Crystal; Symmetry; Method; Result
Na3CeNp2N6; C2/m; r²SCAN; "states at the Fermi level per eV per atom of its element (Ce 5d) 0.012; states at the Fermi level per eV per atom of its element (Ce 4f) 0.046; states at the Fermi level per eV per atom of its element (Np 6d) 0.030; states at the Fermi level per eV per atom of its element (Np 5f) 0.39; states at the Fermi level per eV per atom of its element (N 2p) 0.018"
monoclinic NpCdSr2O6; #14; r2SCAN shifted to the HSE06 gap; "onset of direct absorption at 1 per μm 4.43 eV; computed onset above band gap 0.63 eV; onset of direct absorption at 10 per μm 4.70 eV; direct absorption at 589 nm 0.00 per μm; efficiency of an ideal solar cell 0.5 μm thick by direct absorption 0.0 %"
hexagonal Sn4Na9; #194; r²SCAN; "reflectance (450 nm) 54 %; reflectance (550 nm) 39 %; reflectance (633 nm) 34 %; reflectance (650 nm) 33 %"
EuAl2O(BO3)2; R32; r²SCAN; "mean Bader charge (Eu) 1.66 e; mean Bader charge (Al) 2.58 e; mean Bader charge (B) 2.43 e; mean Bader charge (O) -1.67 e"
cubic GaRhRuTi; #216; r²SCAN; "electrons per atom (filled shells, Ti 3d) 2.7; band centre from the Fermi level (filled shells, Ti 3d) -3.07 eV; electrons per atom (filled shells, Ru 4d) 7.5; band centre from the Fermi level (filled shells, Ru 4d) -2.89 eV; electrons per atom (filled shells, Rh 4d) 8.3; band centre from the Fermi level (filled shells, Rh 4d) -3.64 eV"
monoclinic RhCsH4; #15; r²SCAN; "mean Bader charge (Cs) 0.83 e; mean Bader charge (Rh) 0.27 e; mean Bader charge (H) -0.28 e"
orthorhombic Pd5Sc; #65; r²SCAN; "wavelength (dip in reflectance) 600 nm; reflectance (dip in reflectance) 50 %"
rhombohedral Pd3NiAs8; #148; HSE06; computed band gap 0.00 eV
monoclinic FeCd2Na3O6; #12; HSE06; computed least direct gap 1.97 eV
orthorhombic Sn6Ag6Ba; #71; r²SCAN; "width of hyperbolic range 0.00 eV; mean interband ε2 from 800 to 2500 nm 52"
orthorhombic Gd2GeO5; #62; r²SCAN; "field gradient Vzz (Ge) 8.95 ×10²¹ V/m²; field gradient's asymmetry (Ge) 0.56; quadrupole coupling size (Ge) 42.4 MHz; highest NQR line (Ge) 6.88 MHz"
Sc5HfPd6; Immm; r²SCAN; "colour CIELAB (L*) 70; colour CIELAB (a*) 9; colour CIELAB (b*) 27; colour CIELAB (C*) 29"